Calculated properties

PBE predicts that the TaWGe2Si2(010) surface (Amm2) (7.0 Å film) has a work function of 4.29 eV.

LDA predicts that a (010) film of TiMo (about 9 Å thick ({110} on the underlying cubic axes)) has a work function of 4.86 eV.